Computed values

reaction Rh(Cp)* + H* → Rh* + CpH* on Rh(211)
functional: harmonic transition-state theory on r²SCAN+rVV10//rev-vdW-DF2
remark: the same calculation in rev-vdW-DF2 missed its lab check on barriers; an adsorbate's ring lies on the surface, and has nearly left its metal; only an estimate, as no saddle converged; the slab's lower magnetic state isn't used
log10 of the forward rate constant in s⁻¹ at 200 °C, per site at unit coverages: 2.8
log10 of the forward rate constant in s⁻¹ at 300 °C, per site at unit coverages: 4.5
log10 of the forward rate constant in s⁻¹ at 400 °C, per site at unit coverages: 5.8

elementary step SiHOC(CH3)(CHC(CH3)(O))(ads) → acac(ads) + SiH(ads) on the Ir(100) surface, acac: acetylacetonate
functional: harmonic transition-state theory on r²SCAN+rVV10//rev-vdW-DF2
remark: the same calculation in rev-vdW-DF2 missed its lab check on barriers
log10 of the forward rate constant in s⁻¹ at 200 °C: 9.6
log10 of the forward rate constant in s⁻¹ at 300 °C: 10.2
log10 of the forward rate constant in s⁻¹ at 400 °C: 10.6
log₁₀(k_−1/s⁻¹), reverse step, per site with θ = 1 for each reacting adsorbate, T = 300 °C: 4.1